## S on Si's site near the interface of SiO2 on Si(001) (model 3), 3.7 Å into the Si from interface 1
DFT-r2SCAN results
remark: one site in one model; shallow levels aren't counted
q(EF = E_VBM), Si: 1 e
most stable charge state for a Fermi level at the Si conduction-band edge: 0.00 e

## regular Si-Si bond with an added F atom near the Si4O5N2/Si(001) interface, 0.1 Å into the amorphous Si4O5N2 from interface 2
HISS results
remark: one site in one model; shallow levels aren't counted; the defect moves or rebonds away from this site; includes a wider rearrangement of the stack; its depth differs with its charge
q(EF = E_VBM), Si: 1 e
most stable charge state for a Fermi level at the Si conduction-band edge: -1 e

## interstitial H near the HfSiO4/Si(001) interface, 4.1 Å into the amorphous HfSiO4 from interface 2, the lower (001) face of Si against HfSiO4, bonded to 1 O at charge +1, bonded to 1 Hf + 1 Si at charge -1
HISS results
remark: one site in one model; shallow levels aren't counted; includes a wider rearrangement of the stack
q(EF = E_VBM), Si: 1 e
most stable charge state for a Fermi level at the Si conduction-band edge: -1 e